First-principles data

With transition-state theory with Eckart tunneling on ωB97M-V//ωB97X-D3(BJ), we obtain for the gas-phase reaction SiCl(CH3)3 + Si(OH)(OSiH3)3 → Si(CH3)3(OSi(OSiH3)3) + HCl (second reactant: a molecular model of a lone silanol; surface modeled: silica) (remark: not checked against measurements) a log10 of the high-pressure-limit rate constant (cm³ molecule⁻¹ s⁻¹) at 100 °C of -30.7, a log10 of the high-pressure-limit rate constant (cm³ molecule⁻¹ s⁻¹) at 200 °C of -27.7, a log10 of the high-pressure-limit rate constant (cm³ molecule⁻¹ s⁻¹) at 300 °C of -25.8 and a log10 of the high-pressure-limit rate constant (cm³ molecule⁻¹ s⁻¹) at 400 °C of -24.4.
Calculations on the point defect Pt(Ge) in diamond-cubic Ge [Fd-3m] (spin-polarized, total moment 0 μB at charge state 0 and 1 μB at charge state -1) with DD-r2SCAN (remark: the spin is unsure; such values missed their lab check) yield a structural relaxation energy of the q = 0 state from the atomic positions of the q = -1 state of 0.15 eV, a dimensionless Huang–Rhys coupling constant S for the defect relaxing in charge state 0 from its charge -1 geometry of 18, a ħΩ (charge 0, 0/-1 configuration coordinate) of 9 meV, a structural relaxation energy of the q = -1 state from the atomic positions of the q = 0 state of 0.07 eV, a dimensionless Huang–Rhys coupling constant S for the defect relaxing in charge state -1 from its charge 0 geometry of 10 and a ħΩ (charge -1, 0/-1 configuration coordinate) of 7 meV.
With ωB97M-V//ωB97X-D3(BJ), we obtain for the gas-phase dissociation PtF2⁻ → PtF + F⁻ (remark: not checked against measurements) a dissociation energy D_0 of 4.20 eV.
With HSE06, we obtain for N vacancy close to the Si(001)/Si2N2O interface (0.2 Å into the Si from interface 1, total charge +2, reaction: H in the N vacancy → the vacancy + H on a nearby anion) (remark: one path at one site in one model; not checked against measurements) a barrier for the forward reaction of 2.20 eV, a backward barrier of 1.81 eV and a reaction energy ΔEr (EFS − EIS) of 0.38 eV.
With rev-vdW-DF2 with HSE06 band edges, we obtain for the point defect S(P) in zinc-blende InP [F-43m] (Δμi = 0 for all elements, relative to the elemental phases) (remark: not checked against measurements) a ΔHf (EF = E_VBM + Eg/2) of -0.71 eV and a most stable charge state with the Fermi level at midgap of 1 e.
Calculations on a single O atom adsorbed on free-standing puckered GeS monolayer with HSE06 (remark: the same atoms are lower as another defect; depends on the cell's size; not checked against measurements) yield an E^f[D^0] with O2(g) as the reservoir of -1.67 eV.
With r2SCAN, we obtain for a Zn atom (bonded to 4 O; 2.95 Å from the defect) at interstitial H (charge -1; as a hydroxyl; nearest metals Zn at 2.3 Å, Zn at 2.4 Å, Zn at 2.8 Å, Zn at 2.8 Å and In at 2.8 Å) in amorphous mixed oxide of indium, gallium and zinc in the atomic proportions 5:1:6 (remark: not checked against measurements; a learned potential made the glass; it may ionize in a larger cell; metals trap two of the electrons, and in HSE06 such forms are almost never as stable as charge +1; includes a lasting rearrangement of the glass; without the cell's charged background, about 0.2 eV higher per unit of positive charge; with the core hole its sign may differ) an initial-state Zn 1s core-level binding energy shift relative to the Zn average in the defect-free film of -0.28 eV and a Zn 1s binding energy shift without final-state effects, relative to the same atom in the absence of the defect of -0.05 eV.
With r2SCAN, we obtain for interstitial B at the metastable form of the coincidence interface of tetragonal MoSi2(110) with O-terminated α-quartz SiO2(0001) (most stable interstitial site, solute density one per 1.59 nm², cells matched 9:7 at the surfaces, in-plane twist 19°, SiO2 strains 4.4% and 4%) (remark: not checked against measurements; an idealized interface, with no sites tried inside the SiO2; the partner has distorted; the clean interface may be only metastable; the host has moments that may be an artifact) a ΔE_seg (bulk interstitial reference in MoSi2, negative = segregation favored) of -2.46 eV.